DFT results

Task: estimate the r²SCAN result for TiNb5C4 in C2/m.
Answer: bulk modulus 235 GPa

Q: What does r2SCAN+U+rVV10 give for Bi2W3O12 in P63?
A: The crystallographic density Dx is 6.91 g/cc and the energy above the lowest-energy combination of other phases is 71 meV per atom.

Measurements on Cu2CdSiS4 (orthorhombic, Pmn21) find a band gap of 2.45 eV. Measurements on Cu2CdSiS4 (wurtz-stannite, Pmn21) find a band gap of 2.45 eV (300 K, indirect).
Task: estimate the HSE06 result for Cu2CdSiS4 in I-42m.
Answer: calculated direct band gap 2.37 eV and calculated energy gap including spin-orbit interaction 2.35 eV

Task: estimate the r²SCAN result for an orthorhombic PtZn2O4(211) slab in Imma, no. 74.
Answer: γ_surf 1.41 J/m2